{"compound": "amorphous Ga-Zn oxide (Ga:Zn = 1:1)", "system": "Ga atom (bonded to 4 O; 3.62 Å from the defect) at an O vacancy (charge +2; the missing O was bonded to 2 Ga and 1 Zn; nearest metals Ga at 1.7 Å, Ga at 2.0 Å, Zn at 2.3 Å, Ga at 2.6 Å and Ga at 2.7 Å)", "method": "r2SCAN meta-GGA", "remark": "such values missed their lab check; a learned potential made the glass", "quadrupole coupling C_Q of ⁷¹Ga [MHz]": -14.4, "field-gradient asymmetry η": 0.34}
{"compound": "amorphous Ga₂O₃ (a-Ga₂O₃)", "system": "Ga atom (bonded to 4 O; 3.55 Å from the defect) at an O vacancy (charge +2; the missing O was bonded to 3 Ga; nearest metals Ga at 1.7 Å, Ga at 2.1 Å, Ga at 2.8 Å, Ga at 3.1 Å and Ga at 3.6 Å)", "method": "r2SCAN meta-GGA", "remark": "such values missed their lab check; a learned potential made the glass; includes a lasting rearrangement of the glass", "quadrupole coupling C_Q of ⁷¹Ga [MHz]": 18.2, "field-gradient asymmetry η": 0.78}
{"compound": "amorphous In-Ga-Zn oxide (In:Ga:Zn = 1:4:1)", "system": "Ga atom (bonded to 5 O; 2.59 Å from the defect) at interstitial H (charge -1; as a hydroxyl; nearest metals Ga at 2.4 Å, Ga at 2.5 Å, Ga at 2.6 Å, Ga at 3.0 Å and In at 3.1 Å)", "method": "r2SCAN meta-GGA", "remark": "such values missed their lab check; a learned potential made the glass; metals trap two of the electrons, and in HSE06 such forms are almost never as stable as charge +1", "quadrupole coupling C_Q of ⁷¹Ga [MHz]": 27.6, "field-gradient asymmetry η": 0.44}
{"compound": "amorphous Ga-Zn-O with Ga:Zn = 5:1", "system": "Ga atom (bonded to 4 O; 3.44 Å from the defect) at interstitial H (charge -1; as a hydroxyl; nearest metals Zn at 2.2 Å, Ga at 2.6 Å, Ga at 2.7 Å, Ga at 2.8 Å and Ga at 2.9 Å)", "method": "r2SCAN meta-GGA", "remark": "such values missed their lab check; a learned potential made the glass; metals trap two of the electrons; includes a lasting rearrangement of the glass", "quadrupole coupling C_Q of ⁷¹Ga [MHz]": 19.8, "field-gradient asymmetry η": 0.60}